Calculated properties

Crystal	Case	Functional	Remark	Isotropic ⁶⁷Zn hyperfine coupling [MHz]	Principal ⁶⁷Zn hyperfine value (smallest in size) [MHz]	Principal ⁶⁷Zn hyperfine value (middle in size) [MHz]	Principal ⁶⁷Zn hyperfine value (largest in size) [MHz]
amorphous 2:2:1 indium-gallium-zinc oxide	Zn atom (neighbours O at 1.95, 1.95, 1.97 and 2.06 Å; H at 2.03 Å; nearest metal Zn at 2.92 Å; 2.03 Å from the defect) at interstitial H (charge 0; as H on metal; nearest metals Zn at 2.0 Å, Zn at 2.1 Å, Ga at 2.8 Å, Zn at 2.9 Å and Ga at 3.0 Å)	HSE06 on r2SCAN geometries	a learned potential made the glass; the isotropic part lacks core polarization; this form is never the stable one in HSE06	-33.6	-27.4	-35.2	-38.3